DFT results

Compound, Symmetry, Case, Functional, Remark, Result, expt.
rhombohedral potassium niobate, R3m, -, PBEsol, -, me* 0.56 m0, -
Ga2AlPAs2, P3m1, (11-20) in-plane biaxial strain of +0.75%, AM05, -, me* 0.07 m0, -
Na4TeO5, P-1, (001) in-plane biaxial strain of +3.6%, MACE-MPA-0 (machine-learned potential), -, ΔE vs. the undeformed cell 9.446 meV/atom; average of the two in-plane principal stresses (tension taken as positive) 2.849 GPa, -
Ru3IrO8, C2/m, (001) in-plane biaxial strain of -1.5%, GFN1-xTB (tight binding), -, V/N 10.7 Å^3/atom, -
CaMgMn2Bi4, Pmm2, -, PBEsol, -, largest single-site spin moment (m_max) 3.527 μ_B, -
As2Sb2SeTe5, Pm, +1% biaxial strain in the (001) plane, PBE+D3(BJ), -, unit-cell parameter a 7.193 Å; unit-cell parameter b 4.159 Å; cell parameter along the c axis 9.859 Å; theoretical density 6.433 g cm⁻³; ⟨dNN⟩ 2.852 Å; shortest bond length from As to its first coordination sphere 2.570 Å, -
SbVSe4, P-6m2, "+2% biaxial strain in the (0001) plane, other dimensions held", LDA, -, magnetic moment per atom 0.14 μB per atom, -
Ba3HfTi2O9, P4mm, -, MACE-MPA-0 (machine-learned potential), -, V/N 13.8 Å^3/atom, -
NiAg, P-6m2, -, EAM (force field), -, minimum optical phonon frequency ω_min at the Γ point (imaginary modes negative) 94.96 cm^-1, -
Zr2HgN2, P4mm, -, PET-OMAD-S (machine-learned potential), without LO-TO splitting, highest-frequency Γ mode without LO–TO splitting 560 cm^-1, -
ordered Sn0.25Ge0.75, P-6m2, "(0001)-plane biaxial strain: +2%, cell clamped out of plane", B3PW91, doubtful, calculated lowest direct bandgap 0.475 eV, -
rock-salt scandium arsenide, Fm-3m, "(001)-plane biaxial strain: +2%, cell clamped out of plane", PBE, -, ⟨dNN⟩ 2.744 Å; shortest bond length from As to its first coordination sphere 2.744 Å; longest As–neighbour distance in the first coordination sphere 2.799 Å, -
Sc2GeSiO7, Cm, -, MACE-MPA-0 (machine-learned potential), -, minimum optical phonon frequency ω_min at the Γ point (imaginary modes negative) 91.69 cm^-1, -
HfC (hafnium carbide), P63/mmc, -, PBEsol, -, theoretical density 10.93 g cm⁻³; ⟨dNN⟩ 2.203 Å; unit-cell parameter a 3.815 Å; cell parameter along the c axis 4.595 Å; d_min(Hf–any atom) 2.203 Å, "HfC (Fm-3m): density = 12.7 g/cm³ (ceramic, 298 K)"
Ni6TiSi2, P-6, at a pressure of 9 GPa, PBEsol, -, average DOS within approximately ±0.2 eV of the Fermi level 0.347 states/eV per atom, -
B2 AgZn, -, uniaxial [111] strain of -1%, r2SCAN, -, unit-cell parameter a 3.137 Å; theoretical density 9.318 g cm⁻³; ⟨dNN⟩ 2.694 Å; shortest bond length from Ag to its first coordination sphere 2.694 Å; longest Ag–neighbour distance in the first coordination sphere 2.725 Å; average transverse strain 0.275 %, "unstrained AgZn (β, CsCl type, Pm-3m): a = 3.15 Å"